Q: What does optB88-vdW//r2SCAN+rVV10 give for the reaction Ru(EtCp)2 → C14H17Ru* + H* (by C-H scission, on the surface's metal atoms; Ru(EtCp)2 = bis(ethylcyclopentadienyl)ruthenium) at a full inhibitor layer of bis(dimethylamino)dimethylsilane (bound by SiMe2(NMe2)2 → SiC4H12N* + C2H6N*; 1.1 per nm²) on bare TiN(100) slab (1.78 nm² supercell) (remark: not checked against measurements; other bonds change too)?
A: The reaction energy (from the separated reactants to the adsorbed products) is 0.44 eV.

Task: estimate the B3LYP-D4/C-PCM with no outer waters result for aqueous [VO(C2O4)(OH)(H2O)2] (distorted octahedral, singlet, ligand bound by 2 carboxyl O; ligand, in any protonation state: oxalate).
Answer: O-H bond length of the most positive H 0.973 Å, zero-point energy 246.6 kJ/mol and coordination number of V 6

Q: What does HSE06 on r2SCAN geometries give for Fe on In's site at the inversion domain boundary of the type IDB* on (10-10) in InN in P63mc (charge 0) (remark: not checked against measurements)?
A: The segregation energy (on the site nearest the fault plane, negative if bound) is -0.066 eV and the segregation energy (on the lowest site near the fault, negative if bound) is -0.078 eV.

Q: What does transition-state theory on rev-vdW-DF2//r2SCAN+rVV10 give for the reaction C6H4N3* + H2 → benzotriazole + H* at a full inhibitor layer of benzotriazole (bound by benzotriazole + OH* → C6H4N3* + H2O; 2.1 per nm²) on a-SiO2 with an OH site density of 4.1 sites/nm² (1.45 nm² slab cell, gas phase at 10 Pa) (remark: r2SCAN+rVV10 missed its lab check on layers' densities and losses; one patch of a glass that a learned potential made; the slab has a lower form)?
A: The log10 of the net rate per site in s⁻¹, ignoring competing reactions (150 °C) is -16.2, the log10 of the net rate per site in s⁻¹, ignoring competing reactions (250 °C) is -12.7, the log10 of the net rate per site in s⁻¹, ignoring competing reactions (350 °C) is -10.3 and the log10 of the net rate per site in s⁻¹, ignoring competing reactions (450 °C) is -8.5.

Task: estimate the r2SCAN on r2SCAN+rVV10 geometries result for a polar o-phase (Pca21) ZrO2 (001) film with 6 layers of metal ions and vacuum on both sides (germanium substituted for zirconium in the surface cation layer on the negative polar side, 1 per 53 Å² (1×2) cell, each cell with 2 OH⁻ added on the positive side and 2 H⁺ on the negative, polar axis along c) (remark: not checked against measurements; sensitive to the arrangement of H).
Answer: change on doping in the vacuum-level step (polarization's positive face minus polarization's negative face) -0.98 eV

Task: estimate the transition-state theory on HSE06-D3(BJ)//r2SCAN+rVV10 result for tricarbonyl(trimethylenemethane)ruthenium adsorbed on a full inhibitor layer of aniline (bound by aniline + OH* → C6H6N* + H2O; 4.2 per nm²), less one molecule per cell, on Cu2O(100) with 5.6 bridging OH per nm² (a model of copper's native oxide) (1.43 nm² cell, gas at 10 Pa) (remark: not checked against measurements; with estimated vibrations).
Answer: log10 of the equilibrium fractional coverage by the intact molecule, ignoring reactions (250 °C) -8.0

Task: estimate the PBE0-D3(BJ) result for the gas-phase reaction OsCp2 + HF → OsCpF + CpH (remark: not checked against measurements).
Answer: reaction enthalpy at 298 K 255.2 kJ/mol and reaction entropy at 298 K and 1 bar 62 J/(mol K)

Task: estimate the HSE06 band edges on the r2SCAN+rVV10 line-up result for a shorted capacitor of monoclinic (P21/c) HfO2 (001) between Si-ended CoSi2(001) electrodes (8 cation planes thick, clamped to the polar phase's lattice, twofold axis a along the polar phase's long axis, fluorite-type CoSi2 strained to fit the film, abrupt single-domain model) (remark: this method missed its lab check; the electrode is strained by up to 5.6%).
Answer: electron barrier (mean of both interfaces) 1.25 eV and hole barrier (mean of both interfaces) 4.48 eV

Q: What does HSE give for the Cl_O defect in amorphous In2O3 (site: O, original bonds: In 2.09/2.14/2.21/2.27 Å, Fermi level: CBM, reference states: ½Cl2 and ½O2) (remark: a learned potential made the glass; not checked against measurements; one site in one model; includes a lasting rearrangement of the glass)?
A: The formation energy (charge -1) is 3.52 eV.

Q: What does r2SCAN on PBEsol geometries give for a random distribution of O on the C sublattice of WC (tungsten carbide) in No. 187 (6% of C sites, equivalent to 2.9 per 100 total lattice sites)?
A: The rough share of the projected density of states at the Fermi level (on W) is 98 %, the rough share of the projected density of states at the Fermi level (on C) is 1 % and the rough share of the projected density of states at the Fermi level (on O) is 0.0 %.

Task: estimate the r2SCAN + T-matrix and Boltzmann transport result for As replacing Ga in corundum-type gallium oxide (charge state +2, free-carrier scattering neglected, directionally averaged) (remark: this method missed its lab check on dopants that give free carriers; the defect's scattering is probably a little low).
Answer: lattice thermal conductivity at 300 K (1e17 defects/cm³) 16.3 W/(m K), lattice thermal conductivity at 300 K (1e18 defects/cm³) 16.3 W/(m K), lattice thermal conductivity at 300 K (1e19 defects/cm³) 16.2 W/(m K), lattice thermal conductivity at 300 K (1e20 defects/cm³) 15.4 W/(m K) and lattice thermal conductivity at 300 K (1e21 defects/cm³) 11.4 W/(m K)

Task: estimate the a collision-limit estimate on ωB97M(2)//PBE0-D3(BJ) result for the gas-phase reaction Co(allyl)(CO)3 → Co(allyl)(CO)2 + CO (remark: not checked against measurements).
Answer: log10 of an upper bound on the high-pressure rate constant in s⁻¹ (200 °C) 0.8, log10 of an upper bound on the high-pressure rate constant in s⁻¹ (300 °C) 3.8 and log10 of an upper bound on the high-pressure rate constant in s⁻¹ (400 °C) 5.9

Q: What does r2SCAN+rVV10 give for a free-standing (011) film of 4 cation layers cut from polar orthorhombic (Pca21) Hf0.5Zr0.5O2 (polar axis c, Hf and Zr in alternate planes, with 3 H2O taken up on each face and 1 × (H⁺ taken off on the positive face and H⁺ added on the negative face) per 37 Å² cell) (remark: not checked against measurements)?
A: The spacing between cation layers 1 and 2 (counted from the polarization's positive face) is 1.558 Å, the spacing between cation layers 2 and 3 (counted from the polarization's positive face) is 1.903 Å and the spacing between cation layers 3 and 4 (counted from the polarization's positive face) is 1.697 Å.

Q: What does transition-state theory on ωB97M(2)//ωB97M-V give for the gas-phase reaction Ir(acac)(cod) + H2 → IrH(cod) + Hacac (acac: acetylacetonato, cod: 1,5-cyclooctadiene) (remark: not checked against measurements; the saddle lies below the separated products; oxidative addition wasn't searched)?
A: The log10 of the rate per molecule in s⁻¹ under 100 Pa of the co-reactant (200 °C) is -11.2, the log10 of the rate per molecule in s⁻¹ under 100 Pa of the co-reactant (300 °C) is -7.3 and the log10 of the rate per molecule in s⁻¹ under 100 Pa of the co-reactant (400 °C) is -4.6.

Q: What does ωB97M-V//r2SCAN+rVV10 give for Mo(C6H6)2/a-HfO2 with 6.7 surface OH groups per nm² (0.84 intact molecules per nm²) (remark: not checked against measurements; one small patch, and a learned potential made the glass)?
A: The adsorption energy (negative if bound) is -1.28 eV.

Task: estimate the RPBE ΔSCF on r2SCAN+rVV10 geometries result for a surface Mo atom (bonded to H and 10 Mo; level with the adsorbate-free surface's top heavy atom; one of 2 alike) beside the adsorbed product of the step SiHMe3 → SiMe3* + H* on clean Mo(110) surface (adsorbed at an areal density of 0.89/nm²) (remark: its lab check passed, but had no case like this; the product may have lower forms).
Answer: core-level Mo 3d5/2 binding energy (from the Fermi level, calibrated to one measured line) 227.69 eV and core-level Mo 3d5/2 binding-energy shift (relative to the substrate's own line) -0.21 eV

Task: estimate the harmonic transition-state theory on RPBE//rev-vdW-DF2 result for the reaction Sc(C2H4)Cp2* → ScCp2* + C2H4* on Al/Sc-terminated Al3Sc(111) (remark: an earlier saddle may be higher; no saddle was found on the path).
Answer: log10 of the forward rate constant in s⁻¹ (200 °C) 5.3, log10 of the forward rate constant in s⁻¹ (300 °C) 6.7, log10 of the forward rate constant in s⁻¹ (400 °C) 7.6 and log10 of the backward rate constant in s⁻¹ (300 °C, per site at unit coverages) 9.1

Q: What does RPBE//r2SCAN+rVV10 give for the reaction O-H* + Ti(NMe2)4 → O-Ti(NMe2)3* + HNMe2 (first ligand exchange) on amorphous InGaZnO4 surface bearing 6.9 OH groups per nm² (1.16 nm² surface cell) (remark: not checked against measurements; one patch of a glass that a learned potential made; other bonds change too)?
A: The reaction energy (from the separated reactants to the separated products) is -0.71 eV, the reaction energy (from the separated reactants to the adsorbed products, before desorption) is -0.09 eV and the desorption energy of the gaseous product is -0.63 eV.

Task: estimate the RPBE//r2SCAN+rVV10 result for the reaction O-H* + MoO2Cl2 → O-MoO2Cl* + HCl (first ligand exchange) on GaAs(110) with Ga-OH and As-H surface groups, one on each top Ga and As atom (1.35 nm² surface cell) (remark: not checked against measurements).
Answer: adsorption energy before reaction (negative if bound) -0.01 eV, reaction energy (from the separated reactants to the separated products) 0.26 eV, reaction energy (from the separated reactants to the separated products, at the best site found) 0.00 eV, reaction energy (from the separated reactants to the adsorbed products, before desorption) 0.50 eV and desorption energy of the gaseous product -0.24 eV

Q: What does r²SCAN give for host Hf-O bond close to the interface of an amorphous HfO2 film on amorphous InGaZn4O7 (1.7 Å into the amorphous HfO2 from interface 2, total charge 0, reaction: among the atoms of Hf-O + HF, a step that breaks In-F, Zn-F, Hf-O, Hf-O and O-H and forms Zn-O, O-H, Hf-F and Hf-F) (remark: one path at one site in one model; a more direct path may be much lower; may include a change elsewhere in the stack; only H's modes are counted, with one too many at the saddle; not checked against measurements)?
A: The zero-point correction to the forward barrier (with hydrogen) is 0.001 eV, the zero-point correction to the forward barrier (with deuterium) is 0.001 eV, the zero-point correction to the reverse barrier (with hydrogen) is -0.006 eV, the zero-point correction to the reverse barrier (with deuterium) is -0.004 eV, the zero-point correction to the reaction energy (with hydrogen) is 0.008 eV and the zero-point correction to the reaction energy (with deuterium) is 0.006 eV.

Q: What does scalar-relativistic r2SCAN give for an isolated pair of neutral Ti and Rh atoms (lowest electronic state found)?
A: The energy of the next electron configuration found above the lowest (0.3 Å apart) is 0.75 eV, the energy of the next electron configuration found above the lowest (0.4 Å apart) is 0.25 eV, the energy of the next electron configuration found above the lowest (0.5 Å apart) is 0.15 eV, the energy of the next electron configuration found above the lowest (0.6 Å apart) is 0.05 eV, the energy of the next electron configuration found above the lowest (0.7 Å apart) is 0.89 eV and the energy of the next electron configuration found above the lowest (0.8 Å apart) is 0.80 eV.

Q: What does PBE0-D3(BJ)//ωB97X-D3(BJ) give for dissociative ionization of gas-phase SnH2I2 by electron impact to give SnH2I⁺ + I + 2e⁻ (remark: not checked against measurements)?
A: The thermochemical threshold energy at 0 K is 10.21 eV.

Task: estimate the rev-vdW-DF2 result for H/ScSi(010) (adatom layer, Sc/Si-terminated surface, c < a < b) (surface cell area 1.16 nm²).
Answer: work function (13.8 per nm²) 4.62 eV, mean Bader charge per adsorbate (13.8 per nm²) -0.61 e, work function (16.3 per nm²) 4.66 eV, mean Bader charge per adsorbate (16.3 per nm²) -0.63 e, work function (20.6 per nm²) 4.71 eV and mean Bader charge per adsorbate (20.6 per nm²) -0.63 e

Task: estimate the r²SCAN result for Ti replacing Ge in rutile germanium dioxide in No. 136 (defect charge of 0) (remark: such values missed their lab check).
Answer: initial-state O 1s binding-energy shift from the perfect crystal (mean over 4 atoms 1.9 Å from the defect's centre) -0.14 eV, initial-state O 1s binding-energy shift from the perfect crystal (mean over 2 atoms 2.0 Å from the defect's centre) -0.09 eV, initial-state Ge 2p binding-energy shift from the perfect crystal (mean over 2 atoms 2.9 Å from the defect's centre) -0.01 eV, initial-state O 1s binding-energy shift from the perfect crystal (mean over 4 atoms 3.3 Å from the defect's centre) 0.01 eV, initial-state O 1s binding-energy shift from the perfect crystal (mean over 3 atoms 3.4 Å from the defect's centre) 0.00 eV and initial-state O 1s binding-energy shift from the perfect crystal (mean over 2 atoms 5.2 Å from the defect's centre) 0.04 eV

Q: What does r²SCAN give for Ta (tantalum) in No. 229 ((112)[-1-11] shear at a constant hydrostatic pressure of 8 GPa, other stress components relaxed, stress and strain relative to the hydrostatic state) (remark: not checked against measurements; approximate; only a few wavevectors were tested)?
A: The true stress at the first instability (by a soft phonon) is 6.80 GPa and the engineering shear strain at the first instability is 16.0 %.

Task: estimate the r2SCAN+rVV10 result for the reaction [C4H9S]* + HfI4 → I* + [C4H9S]HfI3 at a full inhibitor layer of butanethiol (bound by BuSH → C4H9S* + ½ H2; 6.1 per nm²) on clean Cu(111) surface (1.48 nm² supercell) (remark: not checked against measurements; a higher saddle may lie on the way; a surface atom is drawn up, over an unknown barrier; an inhibitor lifts off the surface, over an unknown barrier; includes a rearrangement of the surface; the top may be a constrained point on the way into the layer).
Answer: transition-state energy (relative to the separated reactants) 2.44 eV

Q: What does PBE0-D3(BJ) give for the gas-phase reaction Ru(iPr-amd)2(CO)2 + H2 → RuH(iPr-amd)(CO)2 + HiPr-amd (iPr-amd: N,N'-diisopropylacetamidinato)?
A: The magnitude of the transition state's imaginary frequency is 410 cm-1, the H-H distance in the transition state (breaking bond) is 0.782 Å, the Ru-N distance in the transition state (breaking bond) is 2.781 Å, the N-H distance in the transition state (forming bond) is 1.929 Å and the Ru-H distance in the transition state (forming bond) is 2.215 Å.

Q: What does transition-state theory on RPBE-D3(0) on r2SCAN+rVV10 geometries give for a single O2 molecule on free-standing 1L h-BN with a triangular N-centred four-atom vacancy whose 6 edge atoms are replaced by O (remark: not checked against measurements; rough, by a factor of ten or more; no tunnelling)?
A: The log10 of the rate of crossing the barrier through the sheet in s⁻¹ (per opening, from the gas at 1 bar, 25 °C) is -9.3 and the log10 of the rate of crossing the barrier through the sheet in s⁻¹ (per opening, from the gas at 1 bar, 400 °C) is -1.4.

Task: estimate the CCSD(T)//PBE0-D3(BJ) result for the gas-phase reaction TaH3 → TaH2 + H (remark: not checked against measurements; spin-orbit coupling is treated only roughly; the program warned about an electronic state).
Answer: bond dissociation enthalpy at 298 K 314.3 kJ/mol

Q: What does harmonic transition-state theory on r2SCAN+rVV10//rev-vdW-DF2 give for the ALD surface step N2H4* + Cl* → NH2NH* + HCl* on Ru(0001) with 6.9 nm⁻² of preadsorbed Cl (surface cell area 1.02 nm²) (remark: the same calculation in rev-vdW-DF2 missed its lab check on clean surfaces' barriers; the barrier may be too high, as the path starts above the reactants' lowest state)?
A: The log10 of the forward rate constant in s⁻¹ (200 °C, per site at unit coverages) is -1.6, the log10 of the forward rate constant in s⁻¹ (300 °C, per site at unit coverages) is 1.4 and the log10 of the forward rate constant in s⁻¹ (400 °C, per site at unit coverages) is 3.5.

Task: estimate the RPBE on rescaled r2SCAN geometries result for a freestanding [100]-oriented nanowire, 1.32 nm in diameter, of Nb (niobium) in No. 229 (25-atom repeat unit) (remark: functionals differ widely on its moments).
Answer: density of states at the Fermi level 1.70 states/(eV atom)

Q: What does HSE give for tetragonal (P42/nmc) HfO2 co-doped with Gd on 6.25% and Si on 3.12% of the cation sites, with compensating vacancies on 1.56% of the O sites (stress-free, Hf29Gd2SiO63 SQS supercell, one configuration) (remark: the same calculation in r2SCAN+rVV10 missed its lab check; the tetragonal cell is distorted, and is tetragonal only on average; the cell is held, and may deform if free)?
A: The mean static permittivity (at fixed strain) is 29.2, the lowest principal static permittivity (at fixed strain) is 21.5, the middle principal static permittivity (at fixed strain) is 29.9 and the highest principal static permittivity (at fixed strain) is 36.2.